Simulation summary

## Zr6N (space group P-31m, No. 162)
DFT (r2SCAN) results
R at λ = 450 nm: 55 %
R at λ = 550 nm: 58 %
R at λ = 633 nm: 58 %
R at λ = 650 nm: 58 %

## NaHgSb (space group P6_3mc, No. 186)
r2SCAN+rVV10 results
R at λ = 450 nm: 56 %
R at λ = 550 nm: 52 %
R at λ = 633 nm: 49 %
R at λ = 650 nm: 48 %

## Y2SnBi (space group Cmcm, No. 63)
r2SCAN+rVV10 results
R at λ = 450 nm: 45 %
R at λ = 550 nm: 43 %
R at λ = 633 nm: 44 %
R at λ = 650 nm: 43 %

## Hf2Pt9Al (space group P4/mmm)
DFT (r2SCAN) results
R at λ = 450 nm: 60 %
R at λ = 550 nm: 57 %
R at λ = 633 nm: 57 %
R at λ = 650 nm: 58 %

## TiNi4Pt (space group P6/mmm)
DFT (r2SCAN) results
R at λ = 450 nm: 62 %
R at λ = 550 nm: 65 %
R at λ = 633 nm: 66 %
R at λ = 650 nm: 65 %

## TiSnS3 (space group P21/m)
r2SCAN+rVV10 results
R at λ = 450 nm: 35 %
R at λ = 550 nm: 31 %
R at λ = 633 nm: 40 %
R at λ = 650 nm: 41 %

## LaOsGe3 (space group I4mm, No. 107)
DFT (r2SCAN) results
R at λ = 450 nm: 49 %
R at λ = 550 nm: 53 %
R at λ = 633 nm: 56 %
R at λ = 650 nm: 55 %

## Ba6Ag5Sn (space group Immm)
DFT (r2SCAN) results
R at λ = 450 nm: 47 %
R at λ = 550 nm: 36 %
R at λ = 633 nm: 33 %
R at λ = 650 nm: 35 %

## Zr3AgGa3 (space group C2/m)
DFT (r2SCAN) results
R at λ = 450 nm: 42 %
R at λ = 550 nm: 45 %
R at λ = 633 nm: 50 %
R at λ = 650 nm: 51 %

## PtTi4S8 (space group C2/m)
DFT (r2SCAN) results
R at λ = 450 nm: 34 %
R at λ = 550 nm: 34 %
R at λ = 633 nm: 40 %
R at λ = 650 nm: 40 %

## Ba2PdAu (space group Fm-3m, No. 225)
DFT (r2SCAN) results
R at λ = 450 nm: 53 %
R at λ = 550 nm: 48 %
R at λ = 633 nm: 47 %
R at λ = 650 nm: 46 %

## ZrAsP (space group P4/nmm, No. 129)
DFT (r2SCAN) results
R at λ = 450 nm: 52 %
R at λ = 550 nm: 57 %
R at λ = 633 nm: 54 %
R at λ = 650 nm: 53 %

## CaCuAu (space group C2/m, No. 12)
DFT (r2SCAN) results
R at λ = 450 nm: 53 %
R at λ = 550 nm: 63 %
R at λ = 633 nm: 59 %
R at λ = 650 nm: 58 %

## Sc2Mg2AuHgZn2 (space group P-4m2, No. 115)
DFT (r2SCAN) results
R at λ = 450 nm: 48 %
R at λ = 550 nm: 38 %
R at λ = 633 nm: 49 %
R at λ = 650 nm: 51 %

## Y6Rh2Al (space group Immm, No. 71)
DFT (r2SCAN) results
R at λ = 450 nm: 51 %
R at λ = 550 nm: 56 %
R at λ = 633 nm: 52 %
R at λ = 650 nm: 53 %

## Mg6In2N (space group Fm-3m, No. 225)
DFT (r2SCAN) results
R at λ = 450 nm: 65 %
R at λ = 550 nm: 57 %
R at λ = 633 nm: 59 %
R at λ = 650 nm: 57 %

## TmFe4B (space group P6/mmm)
DFT (r2SCAN) results
R at λ = 450 nm: 54 %
R at λ = 550 nm: 57 %
R at λ = 633 nm: 59 %
R at λ = 650 nm: 59 %

## VFeNiGa (space group F-43m, No. 216)
DFT (r2SCAN) results
R at λ = 450 nm: 59 %
R at λ = 550 nm: 56 %
R at λ = 633 nm: 56 %
R at λ = 650 nm: 56 %

## Ca5PdGa2 (space group I4/mcm, No. 140)
DFT (r2SCAN) results
R at λ = 450 nm: 58 %
R at λ = 550 nm: 60 %
R at λ = 633 nm: 62 %
R at λ = 650 nm: 61 %

## YbMn2Sb2 (space group P-3m1, No. 164)
r2SCAN+rVV10 results
R at λ = 450 nm: 42 %
R at λ = 550 nm: 39 %
R at λ = 633 nm: 39 %
R at λ = 650 nm: 38 %

## CsCl-type LiAu (space group Pm-3m)
DFT (r2SCAN) results
R at λ = 450 nm: 75 %
R at λ = 550 nm: 83 %
R at λ = 633 nm: 82 %
R at λ = 650 nm: 81 %

## SmPt2Si2 (space group P4/nmm, No. 129)
DFT (r2SCAN) results
R at λ = 450 nm: 36 %
R at λ = 550 nm: 43 %
R at λ = 633 nm: 46 %
R at λ = 650 nm: 48 %

## Ta3Mo (space group Pmma)
DFT (r2SCAN) results
R at λ = 450 nm: 49 %
R at λ = 550 nm: 49 %
R at λ = 633 nm: 53 %
R at λ = 650 nm: 55 %

## pilsenite (Bi4Te3)
r2SCAN+rVV10 results
R at λ = 450 nm: 75 %
R at λ = 550 nm: 73 %
R at λ = 633 nm: 69 %
R at λ = 650 nm: 68 %

## Y8BSe3S4 (space group R-3m, No. 166)
DFT (r2SCAN) results
R at λ = 450 nm: 16 %
R at λ = 550 nm: 32 %
R at λ = 633 nm: 45 %
R at λ = 650 nm: 47 %

## Ca4Pd2Ag3 (space group P-3m1)
DFT (r2SCAN) results
R at λ = 450 nm: 49 %
R at λ = 550 nm: 70 %
R at λ = 633 nm: 70 %
R at λ = 650 nm: 70 %

## Ca2Ag6Ga3 (space group P-62m, No. 189)
DFT (r2SCAN) results
R at λ = 450 nm: 69 %
R at λ = 550 nm: 73 %
R at λ = 633 nm: 75 %
R at λ = 650 nm: 75 %

## Ca3Rh (space group P6_3/m, No. 176)
DFT (r2SCAN) results
R at λ = 450 nm: 49 %
R at λ = 550 nm: 48 %
R at λ = 633 nm: 51 %
R at λ = 650 nm: 52 %

## Ca3Zn4Ge4 (space group Immm, No. 71)
DFT (r2SCAN) results
R at λ = 450 nm: 53 %
R at λ = 550 nm: 48 %
R at λ = 633 nm: 43 %
R at λ = 650 nm: 42 %

## Zr3IrC (space group Cmcm)
DFT (r2SCAN) results
R at λ = 450 nm: 46 %
R at λ = 550 nm: 52 %
R at λ = 633 nm: 54 %
R at λ = 650 nm: 53 %

## ScPd3Au2 (space group Cmmm, No. 65)
DFT (r2SCAN) results
R at λ = 450 nm: 51 %
R at λ = 550 nm: 52 %
R at λ = 633 nm: 51 %
R at λ = 650 nm: 51 %

## In2Ga6Sn (space group P-3m1, No. 164)
DFT (r2SCAN) results
R at λ = 450 nm: 86 %
R at λ = 550 nm: 86 %
R at λ = 633 nm: 87 %
R at λ = 650 nm: 86 %